{"compound": "TiTa14Ru", "space_group": "Cmmm, #65", "method": "r2SCAN", "electric field gradient (EFG) V_zz at titanium nuclei [×10²¹ V/m²]": 2.61, "Ti-site field-gradient asymmetry parameter": 0.44, "abs(C_Q) for Ti [MHz]": 15.6, "highest pure quadrupole resonance frequency of titanium [MHz]": 3.27, "electric field gradient (EFG) V_zz at ruthenium nuclei [×10²¹ V/m²]": 0.86, "Ru-site field-gradient asymmetry parameter": 0.54}
{"compound": "VFe4Rh", "space_group": "F-43m", "method": "r2SCAN", "average atomic basin volume of vanadium from Bader analysis [Å^3]": 10.9, "average atomic basin volume of iron from Bader analysis [Å^3]": 11.8, "average atomic basin volume of rhodium from Bader analysis [Å^3]": 18.0}
{"compound": "HfRh5In4", "space_group": "P4/mmm, #123", "method": "r2SCAN", "DOS at the Fermi level (SOC included) [per eV per atom]": 0.50}
{"compound": "La2Ni3AgAs4", "space_group": "P-4m2", "method": "r2SCAN", "imaginary part of the dielectric constant due to interband transitions at 0.5 eV": 54, "imaginary part of the dielectric constant due to interband transitions at 0.75 eV": 39, "imaginary part of the dielectric constant due to interband transitions at 1 eV": 25, "imaginary part of the dielectric constant due to interband transitions at 1.25 eV": 15, "imaginary part of the dielectric constant due to interband transitions at 1.5 eV": 16, "imaginary part of the dielectric constant due to interband transitions at 2 eV": 16}
{"compound": "NiHfTeO6", "space_group": "P-31c", "method": "r2SCAN+U", "incompressibility [GPa]": 142}
{"compound": "Na4Y3UTe8", "space_group": "R-3m", "method": "r2SCAN+rVV10", "formation enthalpy [eV atom⁻¹]": -1.47}
{"compound": "CaHfV2O8", "space_group": "I-4m2, #119", "method": "r2SCAN", "electron effective mass for density of states calculations [mₑ]": 1.0, "conduction-band effective DOS at 300 K [per cm³]": 2.6e+19, "ΔE to next CB [eV]": 0.63, "hole effective mass [mₑ]": 4.7, "m_dh* [mₑ]": 6.9, "valence-band effective DOS at 300 K [per cm³]": 4.6e+20}
{"compound": "Pd12AuSn3", "space_group": "P4/mmm", "method": "r2SCAN", "absorption cross section per unit volume of a small sphere in water from 400 to 700 nm [μm²/μm³]": 16, "absorption cross section per unit volume of a small sphere in water from 700 to 1350 nm [μm²/μm³]": 3.8}
{"compound": "Ca6Mg2Rh", "space_group": "Fm-3m, #225", "method": "r2SCAN", "imaginary part of the dielectric constant due to interband transitions at 3 eV": 3.3, "imaginary part of the dielectric constant due to interband transitions at 5 eV": 2.7}
{"compound": "FeGaSbO6", "space_group": "C2/c", "method": "r2SCAN+U", "first-order pressure coefficient of the electronic gap [meV/GPa]": -14.1, "calculated dE_g/d ln V [eV]": 2.50, "d ln M/d ln V": 0.08, "bulk modulus of elasticity [GPa]": 177}
{"compound": "Y4Al4O11", "space_group": "Pm, #6", "method": "r2SCAN", "electron effective mass at 18° from [10−1] [mₑ]": 1.2, "electron effective mass at 16° from [101] [mₑ]": 3.3, "effective electron mass in the b direction [mₑ]": 4.5}
{"compound": "RbCaPu2Cl8", "space_group": "P2/m", "method": "r2SCAN+rVV10", "calculated E_g^SOC [eV]": 0.00}